DFT results

Formula	Space group	Functional	Result
Li4MnV3O8	C2/m	r2SCAN+U	average Bader charge of Li 0.90 e; average Bader charge of Mn 1.77 e; average Bader charge of V 1.89 e; average Bader charge of O -1.38 e
orthorhombic Ba3In2OsO9	#71	r2SCAN	average Bader charge of Ba 1.59 e; average Bader charge of In 1.98 e; average Bader charge of Os 2.53 e; average Bader charge of O -1.25 e